Calculated properties

Task: estimate the DFT (r2SCAN) result for Pb substituting for Zr (site 2 of 2) in Zr3SiO (Cmcm) (16.7% Pb).
Answer: a-axis length 3.677 angstrom, unit-cell edge length b 11.09 angstrom, c 8.483 angstrom, mean dopant-site bond length (CN = 2) 2.920 angstrom and per-atom volume change ΔV/V0 4.791 %

Q: What does vdW-DF3-opt2 give for the tetragonal Hf2NbGe (110) surface (P4/mmm) (7.4 Å film)?
A: The average DOS within approximately ±0.2 eV of the Fermi level is 0.960 states/eV per atom.

Task: estimate the DFT (r2SCAN) result for a neutral native P interstitial in tetragonal BaPt2P2 (I4/mmm) (25-atom cell).
Answer: largest atomic shift in the host crystal 0.595 angstrom

Q: What does PET-OMat-S (machine-learned potential) give for hexagonal La3FeGa3Ge2 (P-62m)?
A: The bulk modulus B0 is 65 GPa.